crystal; space group; theory; shear modulus of elasticity [GPa]; modulus of elasticity [GPa]
hexagonal TaWSi₄; P6₄22, #181; r²SCAN; 165; 394
HfTaMo2C4; Pnnm; r²SCAN; 196; 488
trigonal Cr₈Se₁₃; P3, #143; r²SCAN; 33; 83
orthorhombic gallium monoxide (GaO); Pbca, #61; r²SCAN; 49; 123
YSi2; Cmcm; r²SCAN; 57; 140
trigonal Ta₂CSe; P3̄m1, #164; r²SCAN; 46; 113
trigonal RhPdBi₂; P3̄m1, #164; r²SCAN+rVV10; 35; 94
InSnI3; Pnma; r²SCAN+rVV10; 6; 16